DFT results

Compound  Space group  Case  Functional  Remark  Result  experiment
tetragonal LuIrSi₃  I4mm  -  optB86b-vdW+U  -  average DOS within approximately ±0.2 eV of the Fermi level 0.265 states/eV per atom  -
trigonal ordered TiMoS₂.₅Se₁.₅  P3m1  shear strain of +1.12% between the [112̄0] and [11̄00] directions  rVV10  without LO-TO splitting  highest phonon wavenumber at q = 0 (without LO–TO splitting) 413 cm⁻¹  -
rhombohedral Hf₃CN  R3m  -  MACE-MPA-0 (machine-learned potential)  without LO-TO splitting  highest phonon wavenumber at q = 0 (without LO–TO splitting) 513 cm⁻¹  -
hexagonal BaNi  P6₃/mmc  -  MACE-MPA-0 (machine-learned potential)  without LO-TO splitting  highest phonon wavenumber at q = 0 (without LO–TO splitting) 212 cm⁻¹  -
trigonal MgMn₃Se₃Te  P3m1  -  GGA-PBEsol  not the ground state; without LO-TO splitting  highest phonon wavenumber at q = 0 (without LO–TO splitting) 276 cm⁻¹  -
orthorhombic BaScZn₄  Pmmm  -  r²SCAN  -  E_form -0.20 eV atom⁻¹  -
BeCdSSe  Pmm2  -  GGA-PBEsol  -  E_form -0.68 eV atom⁻¹  -
tetragonal ordered Hg₀.₅Cd₀.₅C₂N₂S₂  I4̄  -  GGA-PBEsol  -  lowest zone-center optical phonon frequency (negative if imaginary) 30.29 cm⁻¹; average electronic part of the relative permittivity 3.431; orientationally averaged refractive index in the long-wavelength limit 1.852; optical birefringence (extraordinary minus ordinary) -0.175  refractive index 1.7439 (single crystal, at 706.5 nm, along c, 293 K)